Computed values

Crystal; Space group; System; Theory; Remark; Result
(111) Ti6Ga2O surface; Fm-3m, cubic; 4.6 Å film; MACE-MPA-0 (machine-learned potential); -; surface energy 2.03 J m⁻²
(10-10) RuAl6Si2 surface; P-62m, hexagonal; 5.8 Å film; MS1; -; vacuum work function 3.98 eV
In2Sb2Se3Te3; C2/m; -; r2SCAN+D4+SOC; -; N(E) within ~0.2 eV of E_F 0.354 states/eV per atom
(10-10) BaSr2Ag6 surface; P6/mmm, hexagonal; 7.1 Å film; DFT-LDA; -; N(E) within ~0.2 eV of E_F 0.348 states/eV per atom
LaCrCl5F; I4mm; -; HSE06 hybrid DFT; -; maximum spin magnetic moment on a single atom 2.619 Bohr magnetons
(110) Ta2Co2AlSb surface; I-42d, tetragonal; 6.1 Å film; r2SCAN+rVV10; -; vacuum work function 4.38 eV
TaAu2Cu; -; film with its surfaces parallel to the (110) planes, about 8 Å thick, with Li for the outermost Au; HISS+SOC; -; theoretical band-gap energy 0.00 eV
Ti4CoNi3Si4; Pm, monoclinic; -; PET-OMat-S (machine-learned potential); -; formation energy per atom -0.82 eV atom⁻¹
MgRh2Pt; P4/mmm, tetragonal; -; DFT (PBEsol); -; N(E) within ~0.4 eV of E_F 0.874 states/eV per atom
AlB2-type niobium diboride; -; erbium substituting for niobium (Er_Nb), 1 in 8; HSE06 hybrid DFT; -; "N(E) within ~0.4 eV of E_F 0.294 states/eV per atom; spin polarization near the Fermi level -13.01 %; total magnetic moment per cell 2.344 Bohr magnetons; maximum spin magnetic moment on a single atom 2.621 Bohr magnetons"
FeCoZn; I4mm; (110) surface, 10.1 Å film; HISS; -; theoretical band-gap energy 0.00 eV
(11-20) Ti2GaN surface; R3m, rhombohedral; 5.9 Å film; HSE06 hybrid DFT; doubtful: it includes the strain energy of another functional's geometry; surface energy 2.21 J m⁻²